First-principles data

An O vacancy defect complexed with a H interstitial defect in hexagonal lanthana (charge -3, spin 1, on the O site with 4 La at a mean 2.39 Å, about C3v symmetry, nucleus: La with 7 O at 2.36 to 2.87 Å and 1 H at 2.38 Å, 3.76 Å from the atom with the most spin) was studied in PBEsol on HSE06 geometries (remark: hardly checked against measurements for such a metal; not fully relaxed; the orbital term is left out, and may be large; the isotropic part lacks core polarization), where its A_iso(¹³⁹La) equals -5.34 MHz and its b(¹³⁹La) (A∥ = a_iso + 2b) equals -0.18 MHz.